| compound | space group | system | functional | result |
|---|---|---|---|---|
| ScZrRhCu | F-43m | at 12 GPa | PBEsol+DMFT | largest long-lived d-shell local moment in the paramagnetic state 0.007 μB; highest instantaneous on-site magnetic moment of the d electrons 1.214 μB; quasi-particle mass in units of the bare band mass 1.017 |
| MnRh2Ga | Fm-3m | - | PBEsol+DMFT | largest long-lived d-shell local moment in the paramagnetic state 3.895 μB; highest instantaneous on-site magnetic moment of the d electrons 4.013 μB |